Computed values

Compound & Space group & Theory & Result & experimental value \\
\hline
Mn2WO5 & P-1 & r2SCAN+U & density 6.19 g/cm³; energy above competing phases 83 meV/atom & - \\
PrEuTiO4 & Pca21 & r2SCAN+U & density 6.64 g/cm³; energy above competing phases 70 meV/atom & - \\
Zr3TaWN3 & P4/nmm & r2SCAN meta-GGA & density 10.55 g/cm³; energy above competing phases 49 meV/atom; cohesive energy 7.36 eV/atom; states at Fermi level 0.37 per eV per atom & - \\
W4Zn3 & R-3m & r2SCAN meta-GGA & density 14.57 g/cm³; energy above competing phases 238 meV/atom; cohesive energy 4.95 eV/atom; states at Fermi level 0.17 per eV per atom & - \\
V4CuGa3 & P-4m2 & r2SCAN meta-GGA & density 7.10 g/cm³; cohesive energy 4.11 eV/atom; states at Fermi level 0.396 per eV per atom & - \\
NaCaAlIrO6 & P4/n & r2SCAN meta-GGA & density 5.95 g/cm³; energy above competing phases 27 meV/atom; cohesive energy 5.19 eV/atom & - \\
Cr2NbO6 & Pc & r2SCAN+U & density 5.19 g/cm³; energy above competing phases 14 meV/atom; states at Fermi level 0.11 per eV per atom & - \\
Si3N4 & Pnma & r2SCAN meta-GGA & density 3.92 g/cm³; energy above competing phases 315 meV/atom; cohesive energy 5.70 eV/atom & Si3N4 (α, P31c): cohesive energy = 3993.2 kJ/mol; Si3N4 (β, P63/m): density = 3200 kg/m³ \\
Hf5B2 & P-6m2 & r2SCAN meta-GGA & density 12.72 g/cm³; energy above competing phases 21 meV/atom; cohesive energy 6.75 eV/atom; states at Fermi level 0.42 per eV per atom & - \\
MgRu5 & P63/mcm & r2SCAN meta-GGA & density 10.51 g/cm³; energy above competing phases 249 meV/atom; cohesive energy 5.32 eV/atom; states at Fermi level 1.02 per eV per atom & - \\
ZnNiO2 & R-3m & r2SCAN+U & density 6.86 g/cm³ & - \\
LiHf4B6 & P-6m2 & r2SCAN meta-GGA & density 9.72 g/cm³; cohesive energy 6.64 eV/atom; states at Fermi level 0.187 per eV per atom & - \\